First-principles data

With HSE06, we obtain for Al4 In2 N3 P3 [Cm] a calculated E_g (direct) of 0.755 eV.
With HSE06+D3, we obtain for Ga1 In1 O3 [Cmc21] a calculated band-gap energy of 3.44 eV. In experiments on Ga1 In1 O3 (β-Ga2O3 type, C2/m), the band gap is 3.3 eV (approximate).
With HSE06, we obtain for Ga1 Ni9 Sc2 [P4/mmm] (biaxially strained by +1.2% in the (001) plane) (remark: doubtful: the cell isn't fully relaxed) a DOS near E_F (about ±0.4 eV) of 0.301 states/eV per atom, a spin polarisation in the vicinity of the Fermi level of -32.95 %, a maximum local spin moment of 0.658 Bohr magnetons, an E_strain of 4.474 meV per atom and a direction-averaged in-plane stress σ_ip (positive for tension) of 2.167 GPa.
With PBEsol, we obtain for As2 In2 Sr1 [R-3m] a formation energy per atom of -0.61 eV/atom.
With PBEsol, we obtain for Ag1 Cu1 Ga1 Y1 [F-43m] a bulk modulus of 97 GPa.
Calculations on Bi2 O6 Ra1 [P-31m] with PET-MAD-S 1.6 (machine-learned potential) yield a G_VRH of 38.03 GPa, a polycrystalline Young's modulus (Hill) of 96.40 GPa, a single-crystal elastic constant C11 of 158.0 GPa, a single-crystal elastic constant C12 of 74.84 GPa, a single-crystal elastic constant C13 of 36.01 GPa and a single-crystal elastic constant C33 of 74.76 GPa.
Calculations on Ba2PbBr3I3 [P-62c] with PBEsol yield a formation energy per atom of -1.79 eV/atom.
Calculations on Ge1 Mo1 Ti1 [Pnma] with LDA yield a DOS near E_F (about ±0.4 eV) of 0.572 states/eV per atom.